Relaxed structures from a DFT study of Cu on Ge's site at the 90° Shockley partial in Ge (Fd-3m)

They can include metastable forms and reference structures, such as a clean host or a free molecule. Learned potentials proposed many of the starting structures, and made any amorphous part.

The defect in the dipole's cell (CuGe575, charge +1), relaxed in r2SCAN:
576
Lattice="19.6666 -19.7399 -0.006 21.9507 19.7399 -0.0039 0 0 16.0607" pbc="T T T"
Ge 17.168 -13.564 0.044
Ge 24.099 -13.562 0.04
Ge 19.483 -12.744 0.036
Ge 26.368 -12.694 0.031
Ge 12.452 -10.278 0.033
Ge 19.455 -10.278 -0.007
Ge 14.791 -9.447 -0.003
Ge 10.132 -6.038 0.049
Ge 34.401 6.957 0.048
Ge 27.417 9.46 -0.003
Ge 29.755 10.296 0.031
Ge 15.813 12.728 0.001
Ge 22.711 12.748 0.033
Ge 18.089 13.574 0.027
Ge 25.023 13.567 0.045
Ge 21.928 -16.857 0.098
Ge 17.266 -16.031 0.085
Ge 7.8 -6.941 0.054
Ge 10.12 -3.516 0.072
Ge 33.165 -2.989 0.076
Ge 5.272 -2.868 0.112
Ge 39.544 -0.418 0.149
Ge 36.899 2.876 0.092
Ge 9.04 3.026 0.117
Ge 32.066 3.558 0.085
Ge 4.535 3.724 0.101
Ge 32.064 6.073 0.056
Ge 17.969 16.034 0.075
Ge 24.915 16.029 0.089
Ge 20.248 16.866 0.083
Ge 2.575 0.42 0.196
Ge 37.143 0.402 0.182
Ge 4.931 -0.409 0.266
Ge 9.487 0.649 0.549
Ge 32.688 -0.621 0.59
Ge 11.867 0.665 1.491
Ge 30.333 -0.658 1.554
Ge 16.458 -0.413 1.763
Ge 23.411 -0.405 1.835
Ge 18.822 0.413 1.826
Ge 25.769 0.422 1.782
Ge 29.775 -10.229 1.938
Ge 32.087 -7.096 1.936
Ge 25.225 -6.994 1.943
Ge 20.663 -6.163 1.942
Ge 27.525 -6.192 1.921
Ge 27.585 -3.755 1.887
Ge 20.78 -3.698 1.903
Ge 13.733 -3.627 1.899
Ge 29.892 -3.043 1.872
Ge 16.136 -2.863 1.892
Ge 23.113 -2.859 1.893
Ge 19.11 2.868 1.888
Ge 26.08 2.873 1.9
Ge 12.31 3.046 1.864
Ge 28.478 3.645 1.911
Ge 21.443 3.707 1.899
Ge 14.624 3.752 1.876
Ge 14.682 6.194 1.919
Ge 21.552 6.171 1.941
Ge 16.981 7.002 1.935
Ge 10.12 7.097 1.939
Ge 12.433 10.23 1.945
Ge 20.651 -13.566 2.049
Ge 15.987 -12.746 2.048
Ge 22.947 -12.738 2.04
Ge 15.966 -10.27 2.009
Ge 22.91 -10.28 1.994
Ge 18.295 -9.455 1.995
Ge 11.287 -9.418 2.043
Ge 25.203 -9.44 1.983
Ge 18.334 -6.987 1.953
Ge 11.303 -6.908 2.045
Ge 34.353 -6.235 2.024
Ge 13.663 -6.113 1.958
Ge 28.544 6.129 1.965
Ge 7.847 6.252 2.05
Ge 23.881 6.996 1.952
Ge 30.916 9.443 2.046
Ge 16.997 9.454 1.971
Ge 23.912 9.463 1.993
Ge 19.291 10.287 1.988
Ge 26.241 10.282 2.009
Ge 19.245 12.747 2.029
Ge 26.214 12.755 2.046
Ge 21.54 13.572 2.042
Ge 18.46 -16.851 2.098
Ge 20.757 -16.026 2.095
Ge 13.661 -13.582 2.064
Ge 6.588 -6.143 2.066
Ge 34.284 -3.799 2.076
Ge 6.506 -3.668 2.106
Ge 36.51 -2.883 2.102
Ge 8.826 -2.767 2.118
Ge 33.37 2.787 2.12
Ge 5.685 2.894 2.119
Ge 35.69 3.682 2.096
Ge 7.909 3.821 2.113
Ge 30.899 6.937 2.051
Ge 21.422 16.033 2.086
Ge 23.718 16.856 2.099
Ge 1.435 -0.421 2.18
Ge 40.687 0.418 2.157
Ge 36.137 -0.428 2.276
Ge 6.047 0.443 2.295
Ge 8.428 -0.326 2.485
Ge 33.766 0.348 2.511
Ge 12.936 -0.312 3.574
Ge 29.278 0.321 3.618
Ge 15.338 0.423 3.748
Ge 19.94 -0.416 3.844
Ge 26.885 -0.416 3.768
Ge 22.293 0.428 3.849
Ge 28.628 -9.447 3.948
Ge 28.63 -7.029 3.931
Ge 30.946 -6.324 3.93
Ge 24.115 -6.148 3.945
Ge 30.946 -3.922 3.899
Ge 17.286 -3.695 3.908
Ge 24.223 -3.688 3.906
Ge 19.646 -2.873 3.906
Ge 26.539 -2.863 3.885
Ge 12.561 -2.761 3.899
Ge 29.649 2.774 3.909
Ge 15.677 2.871 3.877
Ge 22.574 2.884 3.908
Ge 17.995 3.695 3.897
Ge 24.932 3.709 3.913
Ge 11.258 3.928 3.897
Ge 18.098 6.159 3.939
Ge 11.262 6.33 3.935
Ge 13.579 7.03 3.932
Ge 26.368 -12.693 4.045
Ge 12.452 -10.279 4.049
Ge 19.458 -10.274 4.008
Ge 26.336 -10.259 3.995
Ge 14.791 -9.447 4.013
Ge 21.77 -9.448 3.997
Ge 14.824 -6.961 3.971
Ge 21.805 -6.985 3.956
Ge 17.178 -6.164 3.955
Ge 25.034 6.176 3.958
Ge 20.409 6.992 3.952
Ge 27.385 6.978 3.976
Ge 13.581 9.45 3.953
Ge 20.438 9.456 3.991
Ge 27.415 9.462 4.015
Ge 15.87 10.266 3.987
Ge 22.748 10.282 4.004
Ge 15.833 12.704 4.03
Ge 22.71 12.747 4.044
Ge 18.103 13.567 4.046
Ge 21.926 -16.857 4.11
Ge 17.28 -16.021 4.102
Ge 17.177 -13.558 4.061
Ge 24.098 -13.561 4.054
Ge 19.49 -12.739 4.051
Ge 7.798 -6.937 4.071
Ge 10.131 -6.038 4.065
Ge 10.12 -3.516 4.087
Ge 33.165 -3.014 4.109
Ge 5.271 -2.868 4.123
Ge 36.922 2.881 4.116
Ge 9.039 3.026 4.132
Ge 32.086 3.532 4.094
Ge 4.533 3.724 4.114
Ge 32.072 6.056 4.066
Ge 34.404 6.957 4.065
Ge 29.751 10.301 4.051
Ge 25.022 13.568 4.057
Ge 17.996 16.024 4.101
Ge 24.913 16.03 4.1
Ge 20.268 16.863 4.109
Ge 39.617 -0.413 4.195
Ge 2.566 0.419 4.196
Ge 4.925 -0.41 4.271
Ge 37.267 0.42 4.251
Ge 32.723 -0.642 4.586
Ge 9.485 0.648 4.564
Ge 30.354 -0.656 5.541
Ge 11.864 0.664 5.506
Ge 16.462 -0.412 5.784
Ge 18.826 0.414 5.85
Ge 25.777 0.424 5.802
Ge 32.087 -7.091 5.947
Ge 27.53 -6.186 5.933
Ge 20.78 -3.696 5.918
Ge 27.591 -3.746 5.898
Ge 13.733 -3.626 5.916
Ge 29.903 -3.039 5.886
Ge 16.137 -2.863 5.91
Ge 23.112 -2.857 5.908
Ge 23.418 -0.404 5.852
Ge 19.109 2.87 5.906
Ge 26.085 2.875 5.915
Ge 12.309 3.045 5.88
Ge 28.485 3.642 5.925
Ge 21.443 3.707 5.92
Ge 14.623 3.75 5.892
Ge 14.682 6.191 5.936
Ge 15.967 -10.27 6.024
Ge 22.914 -10.276 6.01
Ge 29.775 -10.229 5.952
Ge 18.297 -9.454 6.01
Ge 25.206 -9.436 5.997
Ge 18.334 -6.986 5.968
Ge 25.229 -6.989 5.958
Ge 20.664 -6.161 5.958
Ge 34.361 -6.249 6.04
Ge 13.663 -6.113 5.974
Ge 28.548 6.127 5.978
Ge 21.55 6.172 5.959
Ge 16.983 6.993 5.952
Ge 23.879 6.996 5.971
Ge 10.119 7.096 5.953
Ge 17.004 9.441 5.989
Ge 23.91 9.464 6.011
Ge 12.433 10.234 5.956
Ge 19.295 10.281 6.004
Ge 26.238 10.283 6.026
Ge 19.256 12.739 6.046
Ge 18.474 -16.847 6.117
Ge 20.767 -16.021 6.111
Ge 13.665 -13.585 6.08
Ge 20.656 -13.562 6.065
Ge 15.99 -12.745 6.063
Ge 22.951 -12.734 6.055
Ge 11.287 -9.418 6.058
Ge 11.303 -6.908 6.06
Ge 6.584 -6.139 6.082
Ge 34.296 -3.816 6.1
Ge 6.502 -3.665 6.121
Ge 36.521 -2.889 6.114
Ge 8.823 -2.767 6.133
Ge 33.38 2.77 6.138
Ge 5.681 2.894 6.134
Ge 35.696 3.678 6.114
Ge 7.906 3.821 6.127
Ge 7.846 6.252 6.064
Ge 30.905 6.927 6.061
Ge 30.918 9.437 6.057
Ge 26.211 12.757 6.063
Ge 21.549 13.568 6.059
Ge 21.436 16.027 6.107
Ge 23.729 16.855 6.118
Ge 1.472 -0.419 6.206
Ge 40.748 0.427 6.189
Ge 36.166 -0.432 6.284
Ge 6.036 0.441 6.308
Ge 8.421 -0.326 6.498
Ge 33.792 0.328 6.517
Ge 12.932 -0.311 7.589
Ge 29.317 0.322 7.632
Ge 26.916 -0.416 7.778
Ge 15.333 0.424 7.763
Ge 28.634 -7.025 7.943
Ge 30.949 -6.317 7.942
Ge 30.959 -3.913 7.914
Ge 17.29 -3.694 7.925
Ge 24.226 -3.684 7.918
Ge 19.651 -2.871 7.924
Ge 26.543 -2.86 7.897
Ge 12.56 -2.761 7.914
Ge 19.957 -0.415 7.867
Ge 22.321 0.425 7.878
Ge 29.664 2.778 7.922
Ge 15.675 2.872 7.893
Ge 22.583 2.884 7.926
Ge 17.993 3.696 7.916
Ge 24.943 3.703 7.934
Ge 11.257 3.928 7.911
Ge 11.261 6.33 7.949
Ge 13.577 7.032 7.946
Ge 19.46 -10.272 8.023
Ge 26.338 -10.257 8.009
Ge 14.792 -9.447 8.027
Ge 21.771 -9.446 8.012
Ge 28.63 -9.444 7.961
Ge 14.826 -6.96 7.986
Ge 21.806 -6.983 7.97
Ge 17.179 -6.163 7.971
Ge 24.117 -6.146 7.959
Ge 18.097 6.159 7.959
Ge 25.038 6.172 7.975
Ge 20.408 6.994 7.97
Ge 27.39 6.973 7.992
Ge 13.579 9.454 7.966
Ge 20.437 9.457 8.01
Ge 27.416 9.459 8.03
Ge 15.873 10.255 8.001
Ge 22.748 10.283 8.023
Ge 15.839 12.69 8.045
Ge 21.928 -16.856 8.13
Ge 17.286 -16.02 8.117
Ge 17.179 -13.556 8.076
Ge 24.099 -13.56 8.07
Ge 19.492 -12.737 8.066
Ge 26.369 -12.692 8.06
Ge 12.454 -10.279 8.064
Ge 7.797 -6.937 8.083
Ge 10.13 -6.037 8.079
Ge 10.119 -3.515 8.102
Ge 33.187 -3.023 8.125
Ge 5.272 -2.867 8.144
Ge 36.931 2.878 8.132
Ge 9.037 3.026 8.147
Ge 32.1 3.528 8.115
Ge 4.535 3.725 8.132
Ge 32.077 6.053 8.078
Ge 34.407 6.956 8.078
Ge 29.752 10.3 8.061
Ge 22.711 12.748 8.065
Ge 18.107 13.561 8.057
Ge 25.023 13.568 8.077
Ge 18.001 16.015 8.115
Ge 24.916 16.031 8.121
Ge 20.273 16.86 8.121
Ge 39.639 -0.414 8.199
Ge 2.574 0.421 8.229
Ge 4.93 -0.408 8.298
Ge 37.301 0.418 8.25
Ge 32.803 -0.641 8.627
Ge 9.481 0.649 8.578
Ge 30.424 -0.66 9.544
Ge 11.861 0.665 9.52
Ge 16.458 -0.412 9.795
Ge 25.852 0.413 9.843
Ge 27.53 -6.185 9.945
Ge 20.789 -3.694 9.935
Ge 27.595 -3.745 9.906
Ge 13.732 -3.626 9.93
Ge 29.903 -3.034 9.898
Ge 16.136 -2.862 9.924
Ge 23.126 -2.856 9.928
Ge 23.464 -0.406 9.882
Ge 18.821 0.414 9.86
Ge 19.11 2.87 9.921
Ge 26.104 2.871 9.936
Ge 12.307 3.047 9.895
Ge 28.505 3.631 9.948
Ge 21.443 3.708 9.934
Ge 14.621 3.752 9.907
Ge 15.967 -10.27 10.039
Ge 22.913 -10.277 10.025
Ge 29.773 -10.227 9.967
Ge 18.297 -9.455 10.026
Ge 25.206 -9.436 10.012
Ge 32.084 -7.086 9.963
Ge 18.336 -6.985 9.984
Ge 25.23 -6.99 9.972
Ge 34.366 -6.264 10.048
Ge 20.667 -6.161 9.974
Ge 13.663 -6.112 9.988
Ge 28.555 6.121 9.995
Ge 14.681 6.195 9.951
Ge 21.551 6.173 9.974
Ge 16.982 6.998 9.971
Ge 23.881 6.997 9.985
Ge 10.119 7.097 9.969
Ge 17.001 9.448 10.011
Ge 23.912 9.464 10.026
Ge 12.431 10.236 9.971
Ge 19.294 10.285 10.022
Ge 26.24 10.282 10.04
Ge 18.466 -16.851 10.137
Ge 20.762 -16.024 10.13
Ge 13.664 -13.591 10.093
Ge 20.653 -13.564 10.082
Ge 15.988 -12.748 10.077
Ge 22.95 -12.736 10.072
Ge 11.288 -9.416 10.071
Ge 11.303 -6.907 10.074
Ge 6.587 -6.142 10.098
Ge 34.278 -3.838 10.131
Ge 6.505 -3.667 10.138
Ge 36.509 -2.898 10.114
Ge 8.825 -2.767 10.149
Ge 33.395 2.705 10.136
Ge 35.688 3.667 10.123
Ge 7.908 3.822 10.143
Ge 7.846 6.253 10.079
Ge 30.905 6.938 10.066
Ge 30.918 9.443 10.067
Ge 19.249 12.744 10.067
Ge 26.213 12.756 10.078
Ge 21.544 13.57 10.078
Ge 21.43 16.03 10.126
Ge 23.724 16.857 10.138
Ge 1.454 -0.419 10.232
Ge 40.718 0.42 10.221
Ge 5.684 2.894 10.15
Ge 36.189 -0.435 10.254
Ge 6.044 0.442 10.329
Ge 8.426 -0.325 10.517
Ge 33.845 0.248 10.632
Ge 12.932 -0.311 11.603
Ge 29.501 0.299 11.697
Ge 27.021 -0.437 11.825
Ge 15.332 0.424 11.776
Ge 30.963 -3.908 11.922
Ge 17.289 -3.693 11.938
Ge 24.24 -3.685 11.938
Ge 19.65 -2.871 11.936
Ge 26.569 -2.87 11.922
Ge 12.56 -2.761 11.929
Ge 19.949 -0.415 11.872
Ge 22.308 0.426 11.876
Ge 29.702 2.778 11.945
Ge 15.675 2.873 11.907
Ge 22.583 2.884 11.937
Ge 17.994 3.696 11.93
Ge 24.943 3.705 11.942
Ge 11.258 3.93 11.927
Ge 19.457 -10.275 12.039
Ge 26.334 -10.259 12.025
Ge 14.794 -9.444 12.042
Ge 21.771 -9.449 12.027
Ge 28.626 -9.446 11.976
Ge 14.827 -6.958 12.001
Ge 21.809 -6.983 11.986
Ge 28.627 -7.026 11.958
Ge 30.939 -6.312 11.956
Ge 17.18 -6.162 11.985
Ge 24.123 -6.147 11.977
Ge 33.122 -2.859 12.03
Ge 18.098 6.16 11.974
Ge 25.039 6.174 11.988
Ge 11.261 6.332 11.965
Ge 13.577 7.034 11.962
Ge 20.408 6.995 11.985
Ge 27.391 6.974 12.003
Ge 13.576 9.456 11.981
Ge 20.437 9.459 12.026
Ge 27.418 9.459 12.043
Ge 15.867 10.266 12.024
Ge 22.749 10.283 12.038
Ge 21.928 -16.857 12.146
Ge 17.271 -16.03 12.135
Ge 17.171 -13.563 12.091
Ge 24.098 -13.562 12.086
Ge 19.487 -12.742 12.083
Ge 26.368 -12.693 12.076
Ge 12.457 -10.271 12.077
Ge 7.799 -6.94 12.1
Ge 10.131 -6.038 12.095
Ge 10.12 -3.516 12.118
Ge 36.909 2.864 12.143
Ge 32.115 3.565 12.082
Ge 4.535 3.724 12.148
Ge 32.081 6.074 12.078
Ge 34.408 6.967 12.087
Ge 29.754 10.297 12.076
Ge 15.825 12.707 12.07
Ge 22.711 12.748 12.08
Ge 18.097 13.57 12.079
Ge 25.023 13.568 12.091
Ge 17.981 16.027 12.125
Ge 24.915 16.03 12.137
Ge 20.26 16.861 12.141
Ge 5.273 -2.868 12.159
Ge 39.595 -0.418 12.241
Ge 2.573 0.419 12.245
Ge 9.038 3.027 12.163
Ge 4.93 -0.409 12.313
Ge 37.225 0.393 12.287
Cu 32.631 -0.591 12.497
Ge 9.485 0.649 12.594
Ge 11.864 0.666 13.536
Ge 30.535 -0.666 13.726
Ge 16.458 -0.412 13.808
Ge 25.813 0.414 13.814
Ge 27.612 -3.752 13.938
Ge 20.784 -3.697 13.947
Ge 13.733 -3.626 13.945
Ge 29.925 -3.038 13.929
Ge 16.136 -2.862 13.938
Ge 23.12 -2.859 13.937
Ge 23.437 -0.407 13.872
Ge 18.821 0.414 13.871
Ge 19.11 2.869 13.934
Ge 26.099 2.868 13.941
Ge 12.309 3.047 13.91
Ge 28.5 3.637 13.949
Ge 21.443 3.708 13.945
Ge 14.623 3.753 13.922
Ge 22.912 -10.279 14.04
Ge 29.771 -10.227 13.982
Ge 18.294 -9.458 14.041
Ge 25.205 -9.439 14.029
Ge 32.074 -7.087 13.971
Ge 18.334 -6.987 13.998
Ge 25.231 -6.993 13.99
Ge 20.665 -6.164 13.988
Ge 27.532 -6.19 13.967
Ge 13.663 -6.112 14.004
Ge 34.221 -3.746 14.047
Ge 28.553 6.123 14.006
Ge 14.681 6.195 13.965
Ge 21.552 6.173 13.988
Ge 16.982 6.998 13.985
Ge 23.881 6.997 13.998
Ge 10.119 7.098 13.984
Ge 17 9.449 14.026
Ge 23.912 9.465 14.041
Ge 12.429 10.236 13.986
Ge 19.292 10.287 14.037
Ge 18.464 -16.851 14.149
Ge 20.761 -16.025 14.143
Ge 13.651 -13.589 14.105
Ge 20.652 -13.565 14.096
Ge 15.98 -12.752 14.092
Ge 22.948 -12.737 14.087
Ge 15.963 -10.273 14.055
Ge 11.288 -9.418 14.087
Ge 11.304 -6.908 14.09
Ge 34.328 -6.202 14.053
Ge 6.587 -6.142 14.113
Ge 36.472 -2.886 14.126
Ge 35.674 3.668 14.135
Ge 7.846 6.253 14.095
Ge 30.908 6.929 14.082
Ge 30.919 9.437 14.085
Ge 26.241 10.282 14.054
Ge 19.247 12.747 14.08
Ge 26.213 12.756 14.093
Ge 21.543 13.569 14.092
Ge 21.426 16.029 14.138
Ge 6.505 -3.668 14.153
Ge 8.826 -2.767 14.164
Ge 1.455 -0.421 14.247
Ge 40.719 0.423 14.231
Ge 33.324 2.825 14.16
Ge 5.684 2.894 14.166
Ge 7.909 3.822 14.159
Ge 23.722 16.855 14.152
Ge 35.956 -0.453 14.251
Ge 6.045 0.442 14.343
Ge 8.427 -0.325 14.532
Ge 33.452 0.366 14.467
Ge 12.934 -0.312 15.618
Ge 29.283 0.313 15.671
Ge 26.888 -0.427 15.818
Ge 15.333 0.424 15.791
Ge 19.649 -2.873 15.95
Ge 26.543 -2.874 15.93
Ge 12.561 -2.761 15.944
Ge 19.947 -0.417 15.884
Ge 22.306 0.426 15.885
Ge 15.676 2.872 15.921
Ge 22.581 2.883 15.949
Ge 17.995 3.695 15.944
Ge 11.259 3.93 15.942
Ge 26.336 -10.259 16.041
Ge 21.767 -9.452 16.042
Ge 28.628 -9.447 15.995
Ge 14.825 -6.961 16.016
Ge 21.804 -6.988 16.001
Ge 28.632 -7.029 15.979
Ge 30.949 -6.329 15.981
Ge 17.178 -6.164 16
Ge 24.115 -6.152 15.991
Ge 30.954 -3.93 15.956
Ge 17.288 -3.695 15.952
Ge 24.224 -3.691 15.951
Ge 29.644 2.772 15.963
Ge 24.941 3.705 15.951
Ge 18.098 6.158 15.988
Ge 25.039 6.173 16
Ge 11.261 6.332 15.98
Ge 13.578 7.034 15.977
Ge 20.408 6.994 15.998
Ge 27.39 6.975 16.017
Ge 13.575 9.456 15.995
Ge 20.437 9.458 16.039
Ge 15.86 10.281 16.027
Ge 22.749 10.283 16.052
